Computed values

DFT (r2SCAN) predicts that SrMgPtGe2 (space group I-4m2, #119) has a density of states within about 0.2 eV of the Fermi level of 0.312 states/eV per atom, a Drude plasma energy (mean over directions) of 4.221 eV, a Drude plasma energy (in the basal plane) of 4.427 eV, a Drude plasma energy (along c) of 3.776 eV, a resistivity times mean free path, ρλ (mean over directions) of 19.90 10⁻¹⁶ Ω m² and a resistivity times mean free path, ρλ (in the basal plane) of 18.38 10⁻¹⁶ Ω m².
hybrid DFT (HSE06) predicts that TiPt2Al (space group Fm-3m, #225) (keeping the TiCu2Al lattice) has a density of states within about 0.2 eV of the Fermi level of 0.562 states/eV per atom and a mean Fermi velocity of 5.413 10⁵ m/s.
DFT (PBEsol) gives Sc3AlO (space group Pm-3m) (on the lattice of Sc3GaO) a density of states within about 0.2 eV of the Fermi level of 0.605 states/eV per atom, a Drude plasma energy (mean over directions) of 3.772 eV and a resistivity times mean free path, ρλ (mean over directions) of 13.26 10⁻¹⁶ Ω m².
BEEF-vdW predicts that TiPt2S2Se4 (space group P3m1, #156) (under an applied pressure of 4 GPa) has a density of states within about 0.2 eV of the Fermi level of 0.270 states/eV per atom.
DFT-LDA predicts that MoCu6Al (space group P4/mmm, #123) has a density of states within about 0.2 eV of the Fermi level of 0.360 states/eV per atom.
HSE12s gives Ti4InC2As (space group P-6m2) a density of states within about 0.2 eV of the Fermi level of 0.395 states/eV per atom.
DFT-LDA predicts that L11 PtCu (space group R-3m, #166) has a density of states within about 0.2 eV of the Fermi level of 0.412 states/eV per atom and a mean Fermi velocity of 7.575 10⁵ m/s.
vdW-DF3-opt2 predicts that palladium diantimonide (PdSb2) (space group Pnnm, #58) ([010] axis strained uniaxially by +1.2%) has a density of states within about 0.2 eV of the Fermi level of 0.405 states/eV per atom, an energy relative to the unstrained cell of 1.401 meV/atom and a uniaxial stress, positive in tension of 1.486 GPa.